Computed values

h-BN (#194), +1% strain applied along the [11̄00] axis by non-SCC DFTB+LJ (tight binding) (remark: doubtful) => hole mass (harmonic mean over directions) 0.951 m_e
HfSn₂SiO₈ (#47) by PBEsol => hole mass (harmonic mean over directions) 1.977 m_e